Simulation summary

Crystal, Case, Functional, Remark, Result
"hydroxylated α-cristobalite SiO2(101) (single silanols, 4.9 OH/nm²)", "band of the torsion of OH bonded to Si (one mode per cell) at the reacting site before the step O-HfCl(OH)2* + H2O → O-Hf(OH)3* + HCl (earlier: HfCl4 binds at O-H and loses Cl as HCl, then H2O replaces the grafted group's Cl with OH, releasing HCl (twice)), simulation cell of 1.6 nm²", GGA-PBEsol, such values missed their lab check in r2SCAN+rVV10, harmonic vibrational frequency 861 cm⁻¹
β-Si3N4(0001) with 6.0 NH2 and 6.0 NH per nm², "etch step (*N)SiF3 + SF4(g) → *N(SF3) + SiF4(g) (SF4 breaking the last Si-N back bond; once the site has reacted with 2 HF; the site also has a dative bond), 1.50 nm² cell", r²SCAN+rVV10, other bonds change too; the reference surface relaxed to a lower form, ZPVE term in ΔEr (sep. reactants → sep. products) -0.03 eV
"fluorinated m-HfO2(-111), F areal density 18.3 × 10¹⁴ cm⁻²", "reaction Hf* + 4 F* + 4 H2(g) → Hf vacancy + HfH4(g) + 4 HF(g) at a top Hf atom (originally bonded to 6 F; already out on the surface, 6.3 Å from its lattice site), 1.31 nm² supercell with the surface rebuilt", rev-vdW-DF2//r²SCAN+rVV10, "r2SCAN+rVV10 missed its lab check on which materials etch; the last uptake includes an O atom's return to its site; the surface has many rebuilt forms, and lower ones may exist; the surface is metastable, as it has a lower form", energy of the overall reaction per atom removed 11.43 eV
outward migration of hydrogen at Ru(10-10), "least strongly bound atom of the H adlayer (10.1 nm⁻², 7 per cell), from its lowest-energy site within 2.15 Å below the surface to its lowest-energy adsorption site, other adatoms remaining on the surface", BEEF-vdW on rescaled rev-vdW-DF2 geometries, not checked against measurements, overall classical barrier height (ZPE excluded) 0.14 eV
O2 as a molecular interstitial in a low-density model of amorphous InGaZnO4 at 4.75 g/cm³, -, r²SCAN, "a learned potential made the glass; not checked against measurements, and a related check on crystals missed", standard deviation of the transition level ε(0/-2) over void-adjacent sites 0.15 eV; standard deviation of the transition level ε(0/-1) over void-adjacent sites 0.18 eV; standard deviation of the transition level ε(-1/-2) over void-adjacent sites 0.20 eV
a-InZnO (In:Zn = 5:1), "O atom (neighbours In at 2.19 Å (which has 5 O), In at 2.22 Å (5 O), In at 2.23 Å (5 O), In at 2.44 Å (6 O)), pristine structure from quench run 4, 1 eV line broadening, absolute energy scale set by the measured peak of ZnO", LAK with a full core hole on r²SCAN geometries, such values missed their lab check; a learned potential made the glass, photon energy at which the O K-edge absorption cross section first reaches 0.25 Mb 531.50 eV; absorption-weighted mean photon energy ⟨E⟩ at the O K edge from 528 to 548 eV 537.73 eV; O K-edge XAS peak position (only peak) 534.0 eV
reaction Ni(CH2CHCH2)(Cp)* → Ni(cyclo[CCHCHCHCH])(CH2CHCH2)* + H* on Ni/Si-terminated NiSi(111) precovered with 1.7 CH2CHCH2 per nm², A = 1.16 nm², harmonic transition-state theory on rev-vdW-DF2, "this method missed its lab check on clean surfaces' barriers; the barrier may be far too high, as the path may not begin at the reactant's lowest pose; may be too fast, as any rise to the separated fragments isn't counted", "log10 of the forward rate coefficient in s⁻¹ at 200 °C 4.3; log10 of the forward rate coefficient in s⁻¹ at 300 °C 5.8; log10 of the forward rate coefficient in s⁻¹ at 400 °C 6.9; base-10 logarithm of the reaction probability per incident gas molecule at 300 °C, if not blocked by the layer 0.0"
"Mo(CO)6 adsorbed on chlorinated monoclinic HfO2(-111), with 2.3 terminal Cl and 6.9 bridging Cl per nm²", "coverage 0.76 per nm², intact", r²SCAN+rVV10, -, "E_def,surf 0.00 eV; adsorbate contribution to the deformation energy 0.01 eV; E_int between the deformed adsorbate and surface -0.49 eV; nonlocal vdW term of the adsorption energy -0.36 eV"